Computed values

Ga6AlAsSb6 (space group Imm2)
functional: r²SCAN
lowest optical phonon at the zone centre (negative if imaginary): 41.01 cm⁻¹

Zr3Ti2Ag (space group P4/mmm)
functional: HISS
volume: 20.4 Å³/atom

InGa6As5Sb2 (space group Imm2), +2% equibiaxial strain in (001), other strain components zero
functional: r²SCAN
lowest optical phonon at the zone centre (negative if imaginary): 38.06 cm⁻¹

Ta3N5 (space group Cmcm)
functional: rev-vdW-DF2
calculated band gap: 1.19 eV

Mo2O2IBr3 (space group P1)
functional: rVV10
remark: doubtful: it relaxed to a cell whose proportions differ from the given one's by over 8%
energy of formation: -1.25 eV/atom

InGaS2 (space group Pmn21)
functional: LDA
hole mass (harmonic mean over directions): 0.747 m_e

BaGaSi (space group P-6m2), fixed BaCuSi cell
functional: r²SCAN
resistivity times mean free path, ρλ (in the basal plane): 17.12 10⁻¹⁶ Ω m²
resistivity times mean free path, ρλ (along c): 52.13 10⁻¹⁶ Ω m²

MgCuIn (space group F-43m)
functional: LDA
remark: without LO-TO splitting
top optical phonon: 234 cm-1

ordered Mg0.5Zn0.5O (space group P3m1), (0001) biaxial strain, ε = -1%
functional: PBEsol
energy relative to the unstrained cell: 1.777 meV/atom
mean in-plane stress, positive in tension: -2.067 GPa

TlSbF4 (space group C2)
functional: HISS
remark: without LO-TO splitting
top optical phonon: 549 cm-1

CsRb2Bi3Te2SSe3 (space group Cm)
functional: PET-OMat-S (machine-learned potential)
volume: 35.5 Å³/atom

CaSnN2 (space group I-42d)
functional: PBEsol
remark: doubtful
mean electronic relative permittivity: 6.426
long-wavelength refractive index (mean over directions): 2.535